Compound, Space group, Functional, Remark, Result
Ba4NiZn3, "Pmm2, orthorhombic", r2SCAN meta-GGA, -, Ba 5p electron count per atom (filled states) 6.0; centre of gravity of the occupied Ba 5p states with respect to the Fermi energy -14.36 eV; Ni 3d electron count per atom (filled states) 9.2; centre of gravity of the occupied Ni 3d states with respect to the Fermi energy -1.42 eV; Zn 3d electron count per atom (filled states) 10; centre of gravity of the occupied Zn 3d states with respect to the Fermi energy -7.37 eV
Sc3IrO6, "R-3, rhombohedral", r2SCAN meta-GGA, -, me* 3.80 m_e
Ca4Ag2ZnIn, "R-3m, rhombohedral", r2SCAN meta-GGA, -, average Bader volume of Ca 15.3 Å³; average Bader volume of Ag 35.5 Å³; average Bader volume of Zn 33.6 Å³; average Bader volume of In 40.0 Å³
KTbHgBr6, "P-31c, trigonal", r2SCAN+rVV10, 4f levels left out, energy above hull (E_hull) 48 meV atom⁻¹; density 4.67 g/cm³; E_form (SOC) -1.542 eV per atom
LaRh2PtB, P4/mmm, r2SCAN meta-GGA, -, absorptive part of the interband relative permittivity at 0.5 eV 8.5; absorptive part of the interband relative permittivity at 0.75 eV 11; absorptive part of the interband relative permittivity at 1 eV 17; absorptive part of the interband relative permittivity at 1.25 eV 23; absorptive part of the interband relative permittivity at 1.5 eV 29; absorptive part of the interband relative permittivity at 2 eV 27
ScNbNi6, "Pmm2, orthorhombic", r2SCAN meta-GGA, -, bare conduction-electron plasma energy Ep 3.17 eV; lowest bare plasma energy over all polarisations 2.99 eV; position of the lowest plasmon resonance 9.72 eV; solar absorptance of an opaque sample 39 %; luminous transmittance of a 10 nm thick film 16 %; spectral extent of optical hyperbolicity 0.00 eV
Zr2Se3, "Cc, monoclinic", r2SCAN meta-GGA, -, elastic tensor component C11 125 GPa; elastic tensor component C12 39.3 GPa; elastic tensor component C13 47.0 GPa; elastic tensor component C22 121 GPa; elastic tensor component C23 45.9 GPa; elastic tensor component C33 112 GPa
RbSn(SO4)2, "P-3, trigonal", r2SCAN + spin-orbit coupling, -, spin magnetization μ₀M 0.06 T
YI3, "R-3, rhombohedral", r2SCAN+rVV10, -, electron mass m* in the basal (ab) plane 1.1 m_e; effective electron mass in the c direction 28 m_e
Na6AtBr5, "C2/m, monoclinic", r2SCAN+rVV10, -, energy separation ΔE to the next valence band 0.01 eV
Na2LiAsBr6, "R3, rhombohedral", r2SCAN+rVV10, -, V/N 28.0 Å^3/atom
Ti2TaB4, "Immm, orthorhombic", r2SCAN meta-GGA, -, ρλ figure of merit along the worst transport axis 18.0 ×10⁻¹⁶ Ω m²
KHgPS4, P21/m, r2SCAN+rVV10, -, me* 1.10 m_e
(N2H6)(BF4)2, P-1, r2SCAN+rVV10 shifted to the HSE06 gap, -, RI at 589 nm (9° from the c axis) 1.39; index of refraction at 9° to the a-axis for a wavelength of 589 nm 1.39; index of refraction at 589 nm for light polarized almost perpendicular to the ac-plane 1.41
La4PtTe2S, "P2/m, monoclinic", r2SCAN+rVV10, -, elastic tensor component C46 8.8 GPa
Pd2Cm2O7, "Fd-3m, cubic", r2SCAN meta-GGA, -, energy above hull (E_hull) 0.0 meV atom⁻¹; cohesion energy 5.21 eV per atom; density 9.84 g/cm³; net magnetic moment 0.00 μB per formula unit; E_form (SOC) -1.960 eV per atom
YCu2Sb2O4Se2, I4/mmm, r2SCAN+rVV10, -, absorptive part of the interband relative permittivity at 3 eV 4.9; absorptive part of the interband relative permittivity at 5 eV 5.8
C5H11CuNO7S, "P21, monoclinic", r2SCAN+rVV10, -, abs(CQ) for Cu 79.5 MHz; highest ν_NQR(Cu) 39.9 MHz; Vzz at the S nucleus -28.0 ×10²¹ V/m²; S quadrupolar asymmetry parameter ηQ 0.63; abs(CQ) for S 46.9 MHz; highest ν_NQR(S) 25.0 MHz
NbCrB4, "Immm, orthorhombic", r2SCAN meta-GGA, -, absorptive part of the interband relative permittivity at 3 eV 13; absorptive part of the interband relative permittivity at 5 eV 9.6
NiAuZn, "Cm, monoclinic", r2SCAN meta-GGA, -, colour parameter L* 79; a* value 2; CIELAB yellow-blue coordinate b* 1; chroma C* 2
YZr2Co2, I4/mmm, r2SCAN meta-GGA, -, ħω_p 3.27 eV; Fermi velocity vF (rms) 3.80 ×10⁵ m/s; λ × ρ0 18.5 ×10⁻¹⁶ Ω m²; minimum unscreened plasma frequency 3.01 eV; ħω_p (max) 3.40 eV; resistivity × MFP along the best axis 17.7 ×10⁻¹⁶ Ω m²
CaBi2O4, "Fdd2, orthorhombic", r2SCAN meta-GGA, -, elastic tensor component C11 107 GPa; elastic tensor component C12 51.8 GPa; elastic tensor component C13 59.9 GPa; elastic tensor component C22 143 GPa; elastic tensor component C23 74.1 GPa; elastic tensor component C33 148 GPa
Ba3Co2Sn7, Cmmm, r2SCAN meta-GGA, -, Sn 5p electron count per atom (filled states) 3.0; centre of gravity of the occupied Sn 5p states with respect to the Fermi energy -2.18 eV
FeNi, C2/m, r2SCAN meta-GGA, -, ρλ figure of merit along the worst transport axis 11.0 ×10⁻¹⁶ Ω m²; spin polarization of the current 64 %